First-principles data

| formula | space group | system | method | result |
|---|---|---|---|---|
| LiTaRuSi | F-43m | - | PBEsol | formation energy per atom -0.52 eV/atom |
| YScIn2N4 | R-3m | uniaxial [0001] strain of +0.8% | PBEsol | calculated direct band gap 1.886 eV |
| Y4ZnGe3 | P4/mmm | - | BLYP | average DOS within approximately ±0.2 eV of the Fermi level 0.798 states/eV per atom |
| Ge2S3 | C2/m | - | optB86b-vdW | calculated electronic band gap 0.00 eV |